{"formula": "O-enriched TiN(001)/monoclinic HfO2(010)/TiN(001) heterostructure (O excess of 7.5 nm⁻²)", "case": "Ti atom (bonded to 5 N at 2.00 to 2.17 Å; 2.2 Å from the defect's centre; 4.5 Å into the electrode from the electrode's outer plane) at an N vacancy (4.4 Å into the electrode from the electrode's outer plane) in a stack", "xc": "LAK ΔSCF on r2SCAN geometries", "remark": "atoms' shifts narrowly missed their lab check; one small model of the interface", "E_B(Ti 2p, with defect) − E_B(Ti 2p, same atom without defect) [eV]": -0.18}
{"formula": "wurtzite GaN", "sg": "P6_3mc", "case": "Ti at an interstitial site (Ti(i)), charge +4, atom: Ti with 6 N at 1.82 to 2.68 Å and 6 Ga at 2.52 to 2.72 Å, part of the defect", "xc": "PBEsol ΔSCF on r2SCAN geometries", "remark": "such values missed their lab check, which had only other elements; less sure, as charge may have moved towards the hole", "Ti 2p core-level binding energy shift relative to substitutional Ti on the Ga site in charge state +1 [eV]": 1.32}
{"formula": "amorphous Ta2O5 between TiN(001) electrodes with 5.2 more O per nm²", "case": "Ti atom (bonded to 4 O at 1.82 to 2.06 Å and 1 N at 1.95 Å; bonded to the added O; 1.9 Å into the amorphous Ta2O5 from the electrode's outer plane) at interstitial O (1.8 Å into the amorphous Ta2O5 from the electrode's outer plane) in a stack", "xc": "PBEsol ΔSCF on r2SCAN geometries", "remark": "atoms' shifts narrowly missed their lab check; one small model of the interface; includes a wider rearrangement of the stack; atoms move off their sites; a final state screened by an electron from the metal, up to 1 eV under the poorly screened one", "E_B(Ti 2p, with defect) − E_B(Ti 2p, same atom without defect) [eV]": 0.38, "contribution of initial-state effects to the titanium 2p XPS shift compared with the same atom without the defect [eV]": 0.14, "Ti 2p chemical shift due to final-state effects, relative to the same atom in the defect-free system [eV]": 0.24}